1. rock-salt MgO, defect pair of substitutional Al on the Mg site and substitutional Na on the Mg site, charge 0, atom: Na with 6 O at 2.21 to 2.22 Å, part of the defect: r2SCAN ground-state partial charge on sodium from Bader analysis 0.82 e
2. Mo3Si [Pm-3n, cubic], Na diffusing by the vacancy mechanism, substituting for Mo, as a complex with a vacant Mo site: r2SCAN QTAIM charge of Na in the ground-state configuration 0.76 e, Na magnetic moment in the lowest-energy configuration 0 μ_B, defect relaxation volume in the ground state -1.4 Å^3, shortest Na-Si distance in the lowest-energy state 2.64 Å, shortest Na-Mo distance in the lowest-energy state 2.90 Å
3. MoP [P-6m2, hexagonal], Na_i diffusion: r2SCAN QTAIM (Bader) net atomic charge of Na at the saddle point 0.68 e, Na magnetic moment at the saddle point 0 μ_B, transition-state relaxation volume 17.8 Å^3, shortest Na-P interatomic distance at the saddle point 2.25 Å, shortest Na-Mo interatomic distance at the saddle point 2.45 Å
4. sodium interstitial in amorphous GeSe, q = +1, mean over supercells: r2SCAN (remark: a learned potential made the glass) Q_Bader(Na) at the saddle point of the migration path 0.84 e, total magnetic moment at the transition state of migration 0.0 μ_B, shortest interatomic distance to Na at the migration transition state 2.69 Å, elastic strain energy of the glass network at the migration transition state 0.52 eV
5. RhSi [Pnma, orthorhombic], substitutional Na on the Rh site: r2SCAN Bader charge on Na 0.75 e, local magnetic moment on Na 0 μ_B, Ω_rel 7.8 Å^3, minimum Na-Si distance 2.54 Å, minimum Na-Rh distance 2.81 Å
6. Ag [Fm-3m, cubic], substitutional Na atom: r2SCAN Bader charge on Na 0.77 e, local magnetic moment on Na 0 μ_B, Ω_rel 3.5 Å^3, minimum Na-Ag distance 2.93 Å
7. NbSi2 [P6222], Na migration by the vacancy mechanism, on Si's site, paired with a vacancy of Si: r2SCAN QTAIM (Bader) net atomic charge of Na at the saddle point 0.72 e, Na magnetic moment at the saddle point 0 μ_B, transition-state relaxation volume 8.4 Å^3, shortest Na-Si interatomic distance at the saddle point 2.62 Å, shortest Na-Nb interatomic distance at the saddle point 2.75 Å
8. TaC [Fm-3m, cubic], substitutional Na on the Ta site: r2SCAN Bader charge on Na 0.80 e, local magnetic moment on Na 0 μ_B, Ω_rel 1.5 Å^3, minimum Na-C distance 2.31 Å